Computed values

formula & space group & system & method & remark & result \\
\hline
La4N2Se3 & C2/c & Zr(La), site 8f at 0.16 0.42 0.57 & r2SCAN+rVV10 with HSE06 band edges & further charges may be stable & unpaired electron count at charge +1 0.00; unpaired electron count at charge 0 1 \\
KTlO2 & R-3m & Mg on Tl's site & r2SCAN with HSE06 band edges & further charges may be stable & unpaired electron count at charge +1 0.00; unpaired electron count at charge 0 1; unpaired electron count at charge -1 0.00 \\
Cu2MoO4 & Fddd & V(Cu) & r2SCAN with HSE06 band edges & further charges may be stable & unpaired electron count at charge 0 1; unpaired electron count at charge -1 0.00 \\
Ag2MgSnS4 & P-42m & Sn vacancy & r2SCAN with HSE06 band edges & further charges may be stable & unpaired electron count at charge +2 0.00; unpaired electron count at charge +1 1; unpaired electron count at charge 0 0.00; unpaired electron count at charge -2 0.00 \\